First-principles data

Calculations on B6C3ScTh2 (No. 191) with r2SCAN yield a ΔHf of -0.67 eV atom⁻¹. With r2SCAN, we obtain for H5Na2Pt (No. 123) a ΔHf of -0.40 eV atom⁻¹.